First-principles data

formula & space group & theory & remark & result & experiment \\
\hline
Y5VB6C3 & P3m1 & r2SCAN & the magnetic order is undecided & maximum on-site magnetic moment 0.30 μ_B; net magnetization 0.02 T; absolute spin polarisation at the Fermi level 25 %; energy advantage of parallel spin alignment over the best alternative arrangement 0.0 meV per magnetic atom & - \\
Mo$_{2}$AlN$_{5}$ & P$\bar{1}$ & r2SCAN & - & maximum on-site magnetic moment 1.11 μ_B; net magnetization 0.00 T; absolute spin polarisation at the Fermi level 0.00 % & - \\
CdNi3XeO8 & R-3m & r²SCAN+U & - & maximum on-site magnetic moment 1.67 μ_B; net magnetization 0.00 T; energy advantage of parallel spin alignment over the best alternative arrangement -2 meV per magnetic atom & - \\
manganese mononitride (MnN) & F$\bar{4}$3m & r2SCAN & - & maximum on-site magnetic moment 2.84 μ_B; net magnetization 0.00 T; absolute spin polarisation at the Fermi level 0.00 %; energy advantage of parallel spin alignment over the best alternative arrangement -151.4 meV per magnetic atom & MnN (θ, tetragonally distorted rocksalt, I4/mmm): ordered moment 3.3 μB (for Mn, 298 K, neutron powder diffraction) \\
NbIn$_{2}$Zn$_{2}$N$_{5}$ & Cmc2$_{1}$ & r2SCAN & the magnetic order is undecided & maximum on-site magnetic moment 0.14 μ_B; net magnetization 0.02 T; absolute spin polarisation at the Fermi level 53 % & - \\
tetragonal CaLuCo$_2$C$_2$ & P-4m2 & r2SCAN & - & maximum on-site magnetic moment 1.45 μ_B; net magnetization 0.00 T; absolute spin polarisation at the Fermi level 0.00 %; energy advantage of parallel spin alignment over the best alternative arrangement -59 meV per magnetic atom & - \\
ZnCo$_{2}$Ge & P$\bar{6}$m2 & r2SCAN & - & maximum on-site magnetic moment 1.19 μ_B; net magnetization 0.00 T; absolute spin polarisation at the Fermi level 0.00 %; energy advantage of parallel spin alignment over the best alternative arrangement -18 meV per magnetic atom & - \\
Be$_{2}$Ni$_{3}$CoMnSi & P$\bar{4}$m2 & r2SCAN & - & maximum on-site magnetic moment 3.72 μ_B; net magnetization 0.00 T; absolute spin polarisation at the Fermi level 0.00 %; energy advantage of parallel spin alignment over the best alternative arrangement -105 meV per magnetic atom & - \\